AlAs7In3Tl3 (No. 160) by MACE-MPA-0 (machine-learned potential) -> E_form -0.10 eV per atom
C3Y2Zr (No. 139) by BEEF-vdW -> E_form -0.33 eV per atom
CHf3N3Ta (No. 221) by PBEsol -> E_form -1.48 eV per atom
Ga2O4Zn (No. 74) by LDA (remark: doubtful: it includes the strain energy of another functional's geometry) -> E_form -2.09 eV per atom
BrSbZn2 (No. 122) by optPBE-vdW -> E_form -0.42 eV per atom
C2GaSeTi4 (No. 187) by PBEsol -> E_form -1.00 eV per atom
In2Ir (No. 225) by PET-OMAD-S (machine-learned potential) -> E_form -0.12 eV per atom
CdCl6CsY (No. 149) by LDA -> E_form -2.05 eV per atom
Ti4Zr (No. 87) by SevenNet-l3i5 (machine-learned potential) (remark: doubtful: it relaxed to a cell whose proportions differ from the given one's by over 8%) -> E_form 0.01 eV per atom
BaP2Pt (No. 10) by HSE06 -> E_form -1.06 eV per atom
K2MgCdSb2 (P-4m2) by PET-OMAD-S (machine-learned potential) -> E_form -0.51 eV per atom
CeSn3O8 (Pm-3m) by PBEsol -> E_form -1.91 eV per atom